Within r²SCAN+rVV10, an M-phase (P21/c) ZrO2 (011) film with 8 layers of metal ions and vacuum on both sides (H2O coverage of 5 per 38 Å² on each side) (remark: not checked against measurements) is found to have a mean cation Bader charge Q_B in cation layer 1 from the surface, averaged over the upper and lower faces of 2.71 e, a mean cation Bader charge Q_B in cation layer 2 from the surface, averaged over the upper and lower faces of 2.68 e, a mean cation Bader charge Q_B in cation layer 3 from the surface, averaged over the upper and lower faces of 2.68 e and a mean cation Bader charge Q_B in cation layer 4 from the surface, averaged over the upper and lower faces of 2.67 e.
a Pca2_1 Hf0.5Zr0.5O2 (101) slab in vacuum (8 cation layers) (alternating hafnium and zirconium planes, polar c axis, lattice relaxed in the film plane, areas taken as cut, both faces bare and named by the polarization as cut) was studied in r²SCAN+rVV10 (remark: not checked against measurements; the film left that phase as it relaxed, and what it became depends on the search), where its ⟨q_Bader⟩ of cations in cation layer 1 (numbered from the surface that P points to) equals 2.59 e, its ⟨q_Bader⟩ of cations in cation layer 2 (numbered from the surface that P points to) equals 2.66 e, its ⟨q_Bader⟩ of cations in cation layer 3 (numbered from the surface that P points to) equals 2.66 e, its ⟨q_Bader⟩ of cations in cation layer 4 (numbered from the surface that P points to) equals 2.66 e, its ⟨q_Bader⟩ of cations in cation layer 5 (numbered from the surface that P points to) equals 2.66 e and its ⟨q_Bader⟩ of cations in cation layer 6 (numbered from the surface that P points to) equals 2.66 e.
an M-phase (P21/c) HfO2 (-111) film with 2 layers of metal ions and vacuum on both sides (O → 2 F substitution, 4 per 44 Å² on each side) was studied in r²SCAN+rVV10 (remark: not checked against measurements; it may have no barrier to the lower form; only metastable), where its mean cation Bader charge Q_B in cation layer 1 from the surface, averaged over the upper and lower faces equals 2.72 e.
Within r²SCAN+rVV10, a free-standing (001) film of 6 cation layers cut from brookite (Pbca) TiO2 (indexed on a 9.2 × 5.4 × 5.1 Å cell, with 1 NH3 taken up on each face per 50 Å² cell) (remark: not checked against measurements) is found to have a mean cation Bader charge Q_B in cation layer 1 from the surface, averaged over the upper and lower faces of 2.28 e, a mean cation Bader charge Q_B in cation layer 2 from the surface, averaged over the upper and lower faces of 2.34 e and a mean cation Bader charge Q_B in cation layer 3 from the surface, averaged over the upper and lower faces of 2.35 e.